DFT results

| Crystal | Space group | System | measured | Functional | Remark | Result |
|---|---|---|---|---|---|---|
| Rb3Mo2N5 | R-3c | no spin | - | hybrid DFT (HSE06) | - | cell volume per atom 23.0 Å³ per atom |
| CuTeCl₅ | #2 | - | - | perturbation theory (r2SCAN+U) | - | high-frequency dielectric constant ε_∞ used in the AMSET calculation 4.6 |
| Cd4TeS3 | P-43m | temperature: 300 | - | Boltzmann equation in PET-MAD, on a structure that the potential relaxed and DFT didn't | - | fractional contribution of the wave-like channel to κ_ph at T = 300 K from the BTE using a machine-learning potential (MLP) 2.53 %; τ_4ph⁻¹/τ_tot⁻¹ for heat-carrying phonons at T = 300 K (machine-learned potential, Boltzmann equation) 26.1 %; phonon mean free path at 50% cumulative lattice thermal conductivity at 300 K (BTE, machine-learning potential) 138.9 nm; a-axis lattice thermal conductivity at 300 K (BTE, machine-learned potential) 5.35 W/m·K; κ_L along b at 300 K (BTE, MLIP) 5.35 W/m·K; phonon thermal conductivity along the c axis at 300 K from the BTE with an ML potential 5.35 W/m·K |
| HfNiPtBe₃ | #198 | - | - | DFT (PBEsol) | - | cell volume per atom 11.2 Å³ per atom |
| PdPtP₄ | #14 | wavelength: 630, thickness: 600, diameter: 10, bias: 0.5, gap: HSE06, bands: semilocal | - | a photodiode's simulation (drift-diffusion, with HSE06's gap and AMSET on r2SCAN's bands) | - | photodiode f_3dB 67.76 GHz; photodiode quantum efficiency (QE) at 630 nm 100 %; product of 3 dB bandwidth and QE 67.76 GHz; photocurrent density at saturation 9737.9 A/cm² |
| tungstia | #14 | - | WO3 (monoclinic, P21/c): static permittivity = 1000 (298 K, approximate value) | DFT (r2SCAN) | - | static dielectric constant 54.8 |
| Mn3FeNi6 | C2/m | - | - | DFT (r2SCAN) | - | cell volume per atom 11.6 Å³ per atom |
| Be₂(NH₃)B₂N₂F₄ | #1 | carriers: holes | - | hybrid DFT (HSE06) | or more | largest principal hole effective mass (HSE06) 50 mₑ |
| NaAl₄W₃Re₄O₂₇ | #4 | wavelength: 633, thickness: 10 | - | DFT (r2SCAN) | - | minimum principal-axis plasma energy ħω_p,min 0.02 eV; ratio of the second-largest to the largest principal plasma energy 0.98; width of the transparency window above the lowest plasmon 1.04 eV; R at 633 nm 32 %; localized surface plasmon resonance quality factor −ε_1/ε_2 at 633 nm 0.00; color coordinate L* 28 |
| K₂YScO₄ | #166 | - | - | an optimally tuned hybrid (PBE-based, with a spin-orbit correction) | - | offset of the lowest direct gap above the band gap, calculated with the optimally tuned hybrid 0.38 eV |
| HfSi₂As₂S₂ | #164 | - | - | r2SCAN+D4 | - | ΔH_f -0.84 eV per atom |
| Ni2InO4 | Fd-3m | - | - | DFT (r2SCAN) | - | mass per unit volume 6.43 g/cm3; energy relative to competing phases 63 meV/atom; E_coh per atom 4.63 eV per atom; electronic DOS g(E_F) 0.45 per eV per atom |